Simulation summary

DFT (r2SCAN) run on cubic Y2O3 (Ia-3), Al on Y's site next to Ca on Y's site, charge -1, on the Y site with 6 O at 2.25 to 2.33 Å (remark: such values missed their lab check, which had only other elements) finished: ΔEB(Y 3d) w.r.t. perfect bulk (initial-state approx., 1 atom, 3.0 Å from defect center) = -0.34 eV, ΔEB(Y 3d) w.r.t. perfect bulk (initial-state approx., 1 atom, 4.0 Å from defect center) = -0.26 eV, ΔEB(Y 3d) w.r.t. perfect bulk (initial-state approx., 1 atom, 4.9 Å from defect center) = -0.36 eV